Calculated properties

Formula & System & Theory & Remark & Result \\
\hline
non-crystalline Ga-Zn oxide of metal composition Ga:Zn = 2:1 & O atom (bonded to 2 Ga and 1 Zn; 2.75 Å from the defect) (the lower in coupling of 2 such) at an O vacancy (charge 0; the missing O was bonded to 3 Ga; nearest metals Ga at 1.4 Å, Ga at 1.6 Å, Ga at 2.0 Å, Zn at 3.4 Å and Ga at 3.5 Å) & r2SCAN & such values missed their lab check; a learned potential made the glass & oxygen-17 quadrupolar coupling C_Q 4.87 MHz; EFG tensor asymmetry 0.54 \\
non-crystalline In-Zn oxide of metal composition In:Zn = 5:1 & O atom (bonded to 3 In; 2.68 Å from the defect) at interstitial H (charge -1; as a hydroxyl; nearest metals In at 2.5 Å, In at 2.6 Å, In at 2.6 Å, In at 2.8 Å and In at 2.9 Å) & LAK on r2SCAN geometries & such values missed their lab check; a learned potential made the glass; it may ionize in a larger cell; metals trap two of the electrons, and in HSE06 such forms are almost never as stable as charge +1 & oxygen-17 quadrupolar coupling C_Q 4.95 MHz \\